| Compound | System | Method | Magnetisation integrated within the Mo's atomic spheres at t = 13.99 fs [Bohr magnetons] | Magnetisation integrated within the Mo's atomic spheres at t = 27.19 fs [Bohr magnetons] | Magnetisation integrated within the Mo's atomic spheres at t = 42.59 fs [Bohr magnetons] | Magnetisation integrated within the Mo's atomic spheres at t = 60.19 fs [Bohr magnetons] | Magnetisation integrated within the Mo's atomic spheres at t = 79.99 fs [Bohr magnetons] | Magnetisation integrated within the Mo's atomic spheres at t = 106.39 fs [Bohr magnetons] |
|---|---|---|---|---|---|---|---|---|
| initially bare Mo(110), then modified (added H: 1.2 per nm²) | recoil ejection of Mo from the surface, kick along the outward normal to the Mo atom, which has 10 Mo-Mo and 1 Mo-H bonds to the surface and lies 1.11 Å below the highest atom, 0.84 nm² cell at 0 K, one trajectory after a recoil of 7.981 eV | r2SCAN molecular dynamics | 0.00 | 2.23 | 3.17 | 3.79 | 4.13 | 4.33 |